- bare (110) face of tungsten, reaction SiH(NMe2)3 → Si(NMe2)3* + H* (SiH(NMe2)3 = tris(dimethylamino)silane) at a full inhibitor layer of (dimethylamino)trimethylsilane (bound by SiMe3(NMe2) → SiC5H14N* + ½ H2; 2.0 per nm²), 1.48 nm² supercell, gas pressure 10 Pa: transition-state theory on optB88-vdW//r2SCAN+rVV10 (remark: not checked against measurements; a product has no bond to the surface, and might desorb; from a constrained structure, not a true saddle; other bonds change too; with estimated vibrations) log10 of the net rate per site in s⁻¹ at 150 °C, ignoring competing reactions -16.1, log10 of the net rate per site in s⁻¹ at 250 °C, ignoring competing reactions -13.8, log10 of the net rate per site in s⁻¹ at 350 °C, ignoring competing reactions -12.2
- bare (110) face of molybdenum, reaction [C2H5O]* + Mo(PhEt)2 → [C2H5O]Mo(PhEt)* + PhEt (Mo(PhEt)2 = bis(ethylbenzene)molybdenum) at a full inhibitor layer of ethanol (bound by EtOH → C2H5O* + ½ H2; 5.9 per nm²), 1.54 nm² supercell, gas pressure 10 Pa: transition-state theory on r2SCAN+rVV10 (remark: not checked against measurements; from a constrained structure, not a true saddle; the final products' energy is unknown; with estimated vibrations) log10 of the net rate per site in s⁻¹ at 150 °C, ignoring competing reactions -43.4, log10 of the net rate per site in s⁻¹ at 250 °C, ignoring competing reactions -35.6, log10 of the net rate per site in s⁻¹ at 350 °C, ignoring competing reactions -30.2
- bare Ru(0001), reaction MoO2Cl2 → MoO2Cl* + Cl* at a full inhibitor layer of acetic acid (bound by AcOH → C2H3O2* + ½ H2; 7.6 per nm²), 1.57 nm² cell, gas at 10 Pa: transition-state theory on r2SCAN+rVV10 (remark: not checked against measurements; the adsorbed precursor is ionized, so this holds only at about one per cell; the inhibitors move aside, over an unknown barrier; the product can fall back, so it assumes a further step that takes 1 s; with estimated vibrations) log10 of the net rate per site in s⁻¹ at 250 °C, ignoring competing reactions -15.5, log10 of the net rate per site in s⁻¹ at 400 °C, ignoring competing reactions -15.0, log10 of the net rate per site in s⁻¹ at 550 °C, ignoring competing reactions -14.7
- amorphous SiO$_{2}$ surface with an OH density of 4.1 nm⁻², reaction O-[C3H9Si]* + Si2Cl6 → O-Si(SiCl3)Cl2* + [C3H9Si]Cl at a full inhibitor layer of (dimethylamino)trimethylsilane (bound by SiMe3(NMe2) + H* → SiC3H9* + C2H7N; 2.8 per nm²), 1.45 nm² supercell, gas pressure 10 Pa: transition-state theory on optB88-vdW//r2SCAN+rVV10 (remark: not checked against measurements; an unconfirmed saddle; one patch of a glass that a learned potential made; the slab has a lower form; with estimated vibrations) log10 of the net rate per site in s⁻¹ at 250 °C, ignoring competing reactions -15.3, log10 of the net rate per site in s⁻¹ at 400 °C, ignoring competing reactions -12.3, log10 of the net rate per site in s⁻¹ at 550 °C, ignoring competing reactions -10.3